Computed values

Q: What does r²SCAN give for Pd3Ag4 (Immm)?
A: The calculated band gap is 0.00 eV.